| Compound | Space group | Case | Theory | Result |
|---|---|---|---|---|
| HfOF2 | P4/mmm | - | HSE06 | net spin moment 0.00 Bohr magnetons per atom |
| Re3N | R3m | - | r2SCAN | calculated energy gap 0.00 eV |
| Tl2GeAs2 | Ibam | - | r2SCAN+rVV10 | calculated density 7.65 g/cc; energy relative to competing phases 77 meV/atom; E_coh per atom 2.94 eV atom⁻¹; N(EF) 0.22 per eV per atom |
| SnSr2Te3 | Imm2 | gap: HSE06, wavelength: 589, thickness: 500 | r2SCAN | calculated EP at the smallest direct gap 2.07 eV |